- CoPdPt2O6 (space group Cmmm), (021) surface, ending in 2 O over O, from the bulk band edges: hybrid DFT (HSE06) CBM depth below vacuum 4.64 eV
- KCl, Cl diffusion via vacancies, +1 charge state: CCSD(T) embedded in RPA+ single-hop diffusion barrier at the shortest hop distance of 4.45 Å 0.73 eV
- (20-1)-oriented ZrCu2Te2Se surface (space group C2/m, no. 12), Se termination above Te: DFT (r2SCAN) tensile surface stress τ averaged over in-plane directions 0.4 N/m
- Pt3Ta2Se8 (space group Pbam, no. 55), Eu substitutional on Pt (Eu_Pt), at (0, 0, 0) on Wyckoff site 2a, growth optimized to form this defect: r2SCAN with HSE06 band edges defect formation energy E^f for a mid-gap Fermi level 1.76 eV
- Pb4O8BP (space group P21/c, no. 14), F substitutional on O (F_O), 4e (0.21, 0.72, 0.16), under optimal growth conditions for forming this defect: r2SCAN with HSE06 band edges (remark: further charges may be stable) defect formation energy E^f for a mid-gap Fermi level -0.03 eV
- CaCu5Al7 (space group Imm2), (011) surface, ending in Al over Al and 2 Al and, on the other side, ending in CaCu2 over CuAl: DFT (r2SCAN) average surface energy of the two slab faces 1.46 J m-2, mean tensile surface stress averaged over in-plane directions 1.7 N/m
- AlCu2BSe4 (space group I-4, no. 82), Eu substitutional on Cu (Eu_Cu), on the 2c site with fractional coordinates (0, 0.5, 0.25): r2SCAN with HSE06 band edges (remark: further charges may be stable) ε(+/0) − Ev 2.26 eV, Ec − ε(+/0) 0.38 eV
- zinc-blende GaAs (space group F-43m), interstitial Ru: r2SCAN with HSE06 band edges zero-phonon transition energy for electron capture by the q = +2 defect 1.11 eV, E_rel (e⁻ capture at q = +2) 0.16 eV, mean energy of the phonons coupled to electron capture by a center of charge +2 22 meV, lower bound to the Huang-Rhys S factor for electron capture at a centre in charge state +2 7.1, classical CC-diagram barrier to nonradiative electron trapping by a defect of charge +2 1.45 eV, PL peak position for radiative electron capture by the +2 charge state 0.95 eV
- (01-12)-oriented ZnCo4Si3 surface (space group R3, no. 146), CoSi termination above Co: DFT (r2SCAN) E_vac − EF 4.50 eV
- ZnGeAsP (space group Cc, no. 9), Ge-site vacancy (V_Ge): r2SCAN with HSE06 band edges number of unpaired spins in charge state 0 0.00, number of unpaired spins in charge state -2 0.00, number of unpaired spins in charge state -3 1, number of unpaired spins in charge state -4 0.00
- (100)-oriented murdochite-type MnMg6O8 surface, Mg2MnO4 termination above O, from the bulk band edges: hybrid DFT (HSE06) CBM depth below vacuum 2.45 eV
- wurtz-stannite CdCu2SiS4, neutral Cd-site vacancy (V_Cd), Cd-rich growth conditions: DFT (r2SCAN) ΔEf 1.95 eV